Calculated properties

## amorphous phase of In-Ga-Zn-O with 1:1:4 cation stoichiometry, Zn atom (bonded to 4 O; to 5 O without the defect; 3.87 Å from the defect) at interstitial H (charge -1; as a hydroxyl; nearest metals Ga at 2.4 Å, Ga at 2.6 Å, Ga at 2.6 Å, Zn at 2.7 Å and Zn at 2.8 Å)
DFT (r2SCAN) results
remark: not checked against measurements; a learned potential made the glass; it may ionize in a larger cell; metals trap two of the electrons, and in HSE06 such forms are almost never as stable as charge +1; includes a lasting rearrangement of the glass; without the cell's charged background, about 0.2 eV higher per unit of positive charge; with the core hole its sign may differ
initial-state Zn 1s binding energy relative to the average for zinc in the defect-free film: -0.08 eV
change in the atom's initial-state Zn 1s binding energy on introducing the defect: 0.01 eV

## Ni atom dissolved interstitially in amorphous LaAlO3, net charge -1, mean of per-cell minimum-energy sites
DFT (r2SCAN) results
remark: this method missed its lab check; a learned potential made the glass; charge or spin leaves the guest in some cells
first-neighbour distance of the Ni atom: 1.88 angstrom

## hydroxylated α-Al2O3(0001) (15.3 bridging OH/nm²), band of the O-C stretch of CH3 bonded to O (2 modes per cell) at the reacting site after the step O-H* + SiPh(OMe)3 → O-SiPh(OMe)2* + MeOH, 1.4 nm² surface cell
r2SCAN+rVV10 results
remark: such values missed their lab check in r2SCAN+rVV10; the product may have lower forms
intensity-weighted band centre (harmonic): 1099 cm⁻¹

## reconstructed amorphous SiO2 with OH, plus 4.1 HF per nm², recoil ejection of SiF2(OH) from the surface, COM kick to SiF2(OH) along the outward normal, 1 Si-O bond to slab, group's Si at depth 2.76 Å from topmost atom, A_cell = 1.45 nm², T = 0 K
PBEsol on r2SCAN geometries results
remark: not checked against measurements; a learned potential made the glass
energy cost of removing a neutral SiF2(OH) group with both fragment and surface held rigid: 7.29 eV